Computed values

When Ru6Dy4La4Ba (P4/mmm, #123) is calculated with r²SCAN, the incompressibility is 31 GPa.
We ran r²SCAN on Sc2RuSn (Fm-3m) and found that its incompressibility is 105 GPa.
We ran r²SCAN+rVV10 on ordered BeTe0.5Se0.5 (Pmc2_1, #26) and found that its E_f is -0.7 eV per atom.
When Sm5Pt2In (I4/mcm) is calculated with r²SCAN, the shear modulus is 17 GPa and the elastic modulus is 47 GPa.
When the (001) face of Ag2Ca5Sb (I4/mcm, #140) is calculated with r²SCAN+rVV10, the specific surface energy is 0.6 J/m^2.
We ran r²SCAN on InAgGeS4 (Pna2_1, #33) and found that its E_f is -0.5 eV per atom.
We ran HSE on NpB6O12 (R-3, #148) and found that its computed minimum direct band gap is 3.65 eV and its computed SOC-corrected band gap is 3.36 eV.
We ran linear response in LDA on Sn2Zr2Y3Sb (Cmcm, #63) and found that its maximum Stoner product Iχ_0 is 0.54.
When Si24O48(O2) (P4/mmm) (ion: Cu, by: interstitial, directions: 1) is calculated with r²SCAN (on a learned potential's structures, which DFT didn't relax again where its forces were small, with any size correction from that potential's own relaxations), the interstitial Cu migration barrier along the lowest-energy path is 1.62 eV.
We ran r²SCAN on Fe3MnN (Pm-3m, #221) and found that its volume is 11 Å3/atom.
We ran r²SCAN+rVV10 on ordered GaSb0.25As0.25P0.5 (Pmn2_1, #31) and found that its E_f is -0.4 eV per atom.
When TlGeCl3 (P2_12_12_1, #19) is calculated with r²SCAN+rVV10, the shear modulus is 5 GPa and the elastic modulus is 14 GPa.